Calculated properties

crystal & space group & system & theory & remark & result \\
\hline
HfSi$_4$Ti$_3$ & No. 47 & +4.5% biaxial strain in the (010) plane, other dimensions held & DFT (PBE) & doubtful: the k-mesh, or the interpolation on it, may be too coarse & DOS within ~0.2 eV of E$_F$ 0.580 states/eV per atom \\
As$_2$InPSc$_2$ & No. 187 & on the lattice of Sc2GaPAs2 & DFT (PBEsol) & - & DOS within ~0.2 eV of E$_F$ 0.306 states/eV per atom \\
Ga$_2$O$_7$Si$_2$ & No. 227 & at 6 GPa & HSE06@PBE & - & calculated band-gap energy 3.45 eV \\
MoSb2 & Pnnm & -0.8% biaxial strain in the (001) plane & DFT (PBEsol) & - & cell parameter a 6.241 Å; lattice parameter b 6.812 Å; lattice parameter c 3.190 Å; crystal density 8.312 g/cm3; ⟨d$_{NN}$⟩ 2.682 Å; shortest center-to-vertex distance in the Sb coordination polyhedron 2.682 Å \\
sudburyite (PdSb) & No. 194 & +1.5% biaxial strain in the (10-10) plane & DFT (PBE) & without LO-TO splitting & ω$_{max}$(Γ) 172 cm⁻¹ \\
cubic BaNbO$_3$ & - & - & r2SCAN meta-GGA & - & DOS within ~0.2 eV of E$_F$ 0.250 states/eV per atom; arithmetic mean of the Voigt and Reuss shear moduli 97.43 GPa; isotropic Young's modulus in the Voigt–Reuss–Hill (VRH) scheme 248.7 GPa; stiffness matrix element C11 341.1 GPa; stiffness matrix element C12 107.4 GPa; stiffness matrix element C44 86.26 GPa \\
β-N$_4$Sn$_3$ & - & -3% biaxial strain in the (0001) plane, other dimensions held & r2SCAN meta-GGA & - & ⟨σ$_∥$⟩ (tension positive) -9.088 GPa \\
GeO$_4$Sn & No. 14 & +1.6% biaxial strain in the (001) plane, other dimensions held & DFT (PBEsol) & - & strain energy 8.227 meV/atom; ⟨σ$_∥$⟩ (tension positive) 8.031 GPa \\
Ge$_2$Si & No. 119 & - & DFT-LDA & - & calculated band-gap energy 0.39 eV \\
FeMnNi$_6$ & No. 123 & - & vdW-DF & - & calculated band-gap energy 0.00 eV \\
AgAlO$_2$ & No. 160 & at 4.5 GPa & r2SCAN meta-GGA & - & hole effective mass m$_h$* harmonically averaged over directions 1.329 mₑ \\
WNbCSi & R3m & - & DFT (PBE) & - & DOS within ~0.2 eV of E$_F$ 0.777 states/eV per atom; average band velocity magnitude at E$_F$ 3.948 10⁵ m/s \\
Ge$_2$SSe & - & ultrathin sheet, -1.2% biaxial strain in its plane & PBE0@PBE & - & electron affinity 2.82 eV \\
CrFe$_3$O$_6$ & No. 146 & - & PET-OMat-S (machine-learned potential) & - & stiffness matrix element C44 91.64 GPa; Poisson's ratio from the Hill-averaged bulk and shear moduli 0.297; longitudinal sound velocity v$_l$ (polycrystalline) 7.867 km/s; transverse acoustic velocity v$_T$ in polycrystalline form 4.223 km/s; Debye temperature from elastic wave velocities 640.8 K \\
MoNb$_3$O$_8$ & No. 65 & - & WC & - & net magnetization 0.19 Bohr magnetons per atom \\
AgO$_4$Pt$_2$Sc & No. 71 & - & DFT (PBEsol) & - & DOS within ~0.2 eV of E$_F$ 0.633 states/eV per atom \\
Mo$_2$NbTi & No. 225 & - & PET-MAD-S 1.6 (machine-learned potential) & - & bulk modulus B$_0$ 149 GPa \\
cubic O$_3$SnSr & No. 221 & - & DFT (PBE) & - & bulk modulus B$_0$ 143 GPa \\
α-As$_2$Te$_3$ & - & - & r2SCAN+D3(BJ) & - & wavenumber of the lowest-lying optical phonon at the Brillouin zone centre (negative if imaginary) 38.24 cm⁻¹ \\
SSeSn & - & ultrathin sheet & HSE06@PBE & - & calculated band-gap energy 1.55 eV \\
Ni$_4$Si$_3$Sn & No. 146 & - & RPBE & - & DOS within ~0.2 eV of E$_F$ 0.460 states/eV per atom \\
BN & F-43m & at 3 GPa & optB88-vdW & - & hole effective mass m$_h$* harmonically averaged over directions 0.536 mₑ \\
InO$_7$ScSi$_2$ & No. 5 & - & LAK & - & calculated direct band gap 4.437 eV \\
AgCr$_2$CuO$_4$ & No. 12 & +2.25% shear strain between [100] and [010] & DFT (PBEsol) & - & ⟨d$_{NN}$⟩ 1.940 Å; shortest center-to-vertex distance in the O coordination polyhedron 1.889 Å; longest O bond length in the first coordination shell 2.032 Å \\